[PBEsol] FeCu2Al4 (space group R-3m), R-3m order with 50% unlike pairs: E_form = -0.23 eV per atom
[HSE06] Pt2HfGe2 (space group I4/mmm, no. 139) (remark: doubtful: it includes the strain energy of another functional's geometry): E_form = -0.53 eV per atom
[PBEsol] CdNi2Al (space group P4/mmm, no. 123): E_form = -0.35 eV per atom
[HSE06+D3(BJ)] AuC6F5 (space group Cmcm, no. 63) (remark: doubtful: it includes the strain energy of another functional's geometry): E_form = -0.60 eV per atom